DFT results

DFT-HSE06 run on NbRh2Al (P4/mmm), (110) surface, 6.1 Å film (remark: doubtful: it includes the strain energy of another functional's geometry) finished: surface energy = 2.49 J/m2
PET-OMat-S (machine-learned potential) run on Cu5Co2 (C2/m, monoclinic), (100) facet, thickness t = 12.3 Å finished: surface energy = 1.83 J/m2
DFT-HSE06 run on GeSb4S7 (P-3m1, trigonal), neutral Ge interstitial, 36-atom supercell finished: calculated widest gap near the Fermi level = 0.516 eV, calculated gap between filled and empty levels = 0.000 eV
DFT-PBEsol run on MnAgBr3 (C2/m, monoclinic), (010) facet, thickness t = 12.2 Å finished: ionization energy = 6.02 eV
DFT-PBEsol run on NaIn2I3 (Immm) finished: lowest optical phonon at the zone centre (negative if imaginary) = 18.07 cm⁻¹
WC run on Ba2Sr4Bi3O2 (I4/mmm), (100) surface, 7.6 Å film finished: surface energy = 0.71 J/m2
DFT-HSE06 run on Li3Na5 (Im-3m, cubic) finished: density of states within about 0.4 eV of the Fermi level = 0.390 states/eV per atom, energy of mixing from Na and Li in the Im-3m structure = 47.89 meV/atom
MACE-MPA-0 (machine-learned potential) run on Zr2VSi2 (P4/mbm) finished: bulk modulus = 143 GPa